tetragonal RuRh (space group No. 141); LDA; electronic DOS in a window of about ±0.2 eV centered on the Fermi energy 1.222 states/eV per atom; ⟨v<sub>F</sub>⟩ 4.968 10⁵ m/s
A15 Nb<sub>3</sub>Sn (space group No. 223); GGA-PBEsol; electronic DOS in a window of about ±0.2 eV centered on the Fermi energy 1.460 states/eV per atom
EuAs2O4I (space group P4/mmm); GGA-PBEsol; electronic DOS in a window of about ±0.2 eV centered on the Fermi energy 0.736 states/eV per atom; spin polarization around the Fermi energy 86.84 %; largest on-site spin moment 6.136 μ_B
tetragonal Cu<sub>3</sub>AuZn<sub>4</sub> (space group No. 123), constrained to the Pt<sub>3</sub>AuZn<sub>4</sub> lattice; LDA+SOC; electronic DOS in a window of about ±0.2 eV centered on the Fermi energy 0.283 states/eV per atom
GaY2BP4 (space group Pm); r²SCAN; electronic DOS in a window of about ±0.2 eV centered on the Fermi energy 0.157 states/eV per atom
monoclinic PdAuZn (space group No. 8), -2.25% biaxial strain in (001), no Poisson relaxation; LDA; electronic DOS in a window of about ±0.2 eV centered on the Fermi energy 0.201 states/eV per atom; strain energy E<sub>s</sub> 20.82 meV atom⁻¹; avg. in-plane stress (+ = tension) -10.93 GPa
GdPd2In (space group Fm-3m), -1% biaxial strain in the (001) plane; GGA-PBEsol; electronic DOS in a window of about ±0.2 eV centered on the Fermi energy 0.561 states/eV per atom; ⟨v<sub>F</sub>⟩ 6.139 10⁵ m/s; spin polarization around the Fermi energy -1.67 %; largest on-site spin moment 6.997 μ_B; strain energy E<sub>s</sub> 1.186 meV atom⁻¹; avg. in-plane stress (+ = tension) -1.051 GPa
rhombohedral Sc<sub>2</sub>GeSe (space group No. 166), +3.38% shear, axes [0001] and [1-100]; OFR2; electronic DOS in a window of about ±0.2 eV centered on the Fermi energy 0.182 states/eV per atom; ⟨v<sub>F</sub>⟩ 5.414 10⁵ m/s; strain energy E<sub>s</sub> 4.780 meV atom⁻¹; shear stress component 2.328 GPa
Ta3Au2 (space group I4/mmm); HSE; electronic DOS in a window of about ±0.2 eV centered on the Fermi energy 0.472 states/eV per atom
orthorhombic CoNiB<sub>2</sub> (space group No. 31); GGA-PBEsol; electronic DOS in a window of about ±0.2 eV centered on the Fermi energy 0.456 states/eV per atom; Voigt–Reuss–Hill shear modulus 139.5 GPa; Young's modulus E in the Hill approximation 363.0 GPa; polycrystalline Poisson's ratio ν (Hill average) 0.301; polycrystalline P-wave velocity 8.082 km s⁻¹; speed of sound (shear waves, polycrystal) 4.310 km s⁻¹
tetragonal Sr<sub>2</sub>PtZn (space group No. 123); r²SCAN; electronic DOS in a window of about ±0.2 eV centered on the Fermi energy 0.533 states/eV per atom; Drude ħω_p (rms average over x, y and z) 5.018 eV; bare in-plane plasma frequency ω<sub>p</sub>,ab 4.867 eV; c-axis Drude plasma frequency 5.308 eV; orientation-averaged ρλ product 14.79 10⁻¹⁶ Ω m²; basal-plane ρλ 15.18 10⁻¹⁶ Ω m²
cubic ZrZnNi<sub>4</sub> (space group No. 216), under 2.5 GPa pressure; r²SCAN; electronic DOS in a window of about ±0.2 eV centered on the Fermi energy 0.586 states/eV per atom
tetragonal Pt<sub>5</sub>AgSi (space group No. 123); r²SCAN; electronic DOS in a window of about ±0.2 eV centered on the Fermi energy 0.693 states/eV per atom
orthorhombic Sr<sub>2</sub>IrRuFe<sub>2</sub>Pb<sub>4</sub> (space group No. 21); r²SCAN; electronic DOS in a window of about ±0.2 eV centered on the Fermi energy 0.491 states/eV per atom; spin polarization around the Fermi energy 9.16 %; largest on-site spin moment 3.118 μ_B
rhombohedral Ag<sub>5</sub>Sn (space group No. 155), +3.6% biaxial strain in (10-10), no Poisson relaxation; GGA-PBEsol; electronic DOS in a window of about ±0.2 eV centered on the Fermi energy 0.275 states/eV per atom; strain energy E<sub>s</sub> 29.67 meV atom⁻¹; avg. in-plane stress (+ = tension) 6.773 GPa
tetragonal Ca<sub>3</sub>Zn<sub>2</sub>Ga (space group No. 123), (100) biaxial strain, ε = +0.5%; HISS; electronic DOS in a window of about ±0.2 eV centered on the Fermi energy 0.472 states/eV per atom
CsCl-type MoAl; HSEsol; electronic DOS in a window of about ±0.2 eV centered on the Fermi energy 1.061 states/eV per atom; ⟨v<sub>F</sub>⟩ 5.536 10⁵ m/s
PdAuIn2 (space group P-3m1); r2SCAN-L; electronic DOS in a window of about ±0.2 eV centered on the Fermi energy 0.442 states/eV per atom; ⟨v<sub>F</sub>⟩ 8.773 10⁵ m/s
orthorhombic K<sub>2</sub>AuBr<sub>2</sub>Cl<sub>2</sub> (space group No. 65), (001) biaxial strain, ε = -1.5%; r²SCAN; electronic DOS in a window of about ±0.2 eV centered on the Fermi energy 0.433 states/eV per atom; strain energy E<sub>s</sub> 1.432 meV atom⁻¹; avg. in-plane stress (+ = tension) -0.554 GPa
Sn3Se4Te2 (space group P-3m1); LDA; electronic DOS in a window of about ±0.2 eV centered on the Fermi energy 0.299 states/eV per atom
rhombohedral ordered Ga<sub>2</sub>Se<sub>0.5</sub>Te<sub>2.5</sub> (space group No. 166), constrained to the Sb<sub>4</sub>SeTe<sub>5</sub> lattice; LDA; electronic DOS in a window of about ±0.2 eV centered on the Fermi energy 0.637 states/eV per atom
cubic NbNiSn (space group No. 216), under 1.5 GPa pressure; GGA-PBEsol; electronic DOS in a window of about ±0.2 eV centered on the Fermi energy 1.225 states/eV per atom; ⟨v<sub>F</sub>⟩ 2.315 10⁵ m/s
cubic CoPd<sub>7</sub> (space group No. 225); AM05 (remark: doubtful); electronic DOS in a window of about ±0.2 eV centered on the Fermi energy 2.353 states/eV per atom
trigonal Ta<sub>4</sub>NbTiC<sub>3</sub> (space group No. 156); GGA-PBEsol (remark: doubtful: the k-mesh, or the interpolation on it, may be too coarse); electronic DOS in a window of about ±0.2 eV centered on the Fermi energy 0.464 states/eV per atom